Computed values

reaction Ti(N(CH3)2)2Cl2* → Ti(N(CH3)2)2Cl* + Cl* on Si/Ti-terminated C54-TiSi2(131) (axes a < b < c) by rev-vdW-DF2 (remark: the saddle has no imaginary mode on a rigid slab; it probably has a faster way to split) => Ti-Cl bond length in the transition state (breaking bond) 2.82 Å, Bader charge on the adsorbate in the transition state (net) -0.64 e, change in forward activation energy on including zero-point energy -0.02 eV